Calculated properties

Formula; Symmetry; Case; Theory; Remark; Result
amorphous indium-zinc oxide (1:2 In:Zn); -; "Zn atom (bonded to 3 O; to 4 O without the defect; 2.49 Å from the defect) at an O vacancy holding one H (charge +1; as H on metal; the missing O was bonded to 5 Zn; nearest metals Zn at 1.9 Å, Zn at 2.0 Å, Zn at 2.1 Å, Zn at 2.4 Å and Zn at 2.5 Å)"; LAK on r2SCAN geometries; "such values missed their lab check; a learned potential made the glass"; ⁶⁷Zn quadrupole coupling constant (C_Q) 54.8 MHz
bond cleavage in isolated MoCl5(NiPr2)⁻ giving MoCl5 + NiPr2⁻; -; -; ωB97M-V//ωB97X-D3(BJ); not checked against measurements; dissociation energy (T = 0 K) 4.68 eV
amorphous-phase As2Se3; -; reaction Se-Se + H2O → Se-OH + H-Se of one molecule with one Se-Se bond, at one 2.46 Å bond picked for a low transition state, with the attacked Se bonded to 1 As and 1 Se, and the leaving Se to 1 As and 1 Se at an angle of 80° to the bond; PBE0-D3(BJ) on r2SCAN+rVV10 geometries; "the same calculation in r2SCAN+rVV10 missed its lab check on reaction energies; a learned potential made the glass"; reaction energy ΔE referenced to the isolated molecule and the bare glass, negative if favorable 1.07 eV
hexagonal WC; P-6m2; freestanding 3.03-nm-thick (10-10)-oriented thin film, thickness: 24 atomic layers, surfaces: nonequivalent, top termination: C, temperature: 300 K, current direction: [1-210]; PBEsol + non-self-consistent spin-orbit coupling on rescaled r2SCAN geometries; "not checked against measurements; functionals differ widely on its moments"; "ballistic conductance per unit width for a Fermi level shift of -0.2 eV 19.9 G₀/nm; ballistic conductance per unit width for a Fermi level shift of -0.1 eV 18.8 G₀/nm; ballistic conductance per unit width for a Fermi level shift of +0.1 eV 15.7 G₀/nm; ballistic conductance per unit width for a Fermi level shift of +0.2 eV 13.7 G₀/nm"